Compound; Case; Method; Remark; Energy relative to 0.667 anatase TiO2 + 0.333 rutile SnO2 [meV per formula unit]
a (100) superlattice of anatase TiO2 and SnO2; 2 and 1 cation planes in turn, stress-free; r2SCAN+rVV10; not checked against measurements; 184.3